Calculated properties

cubic GeS [F-43m, #216] / rev-vdW-DF2 / total energy with respect to the NaCl-type structure 325.3 meV per atom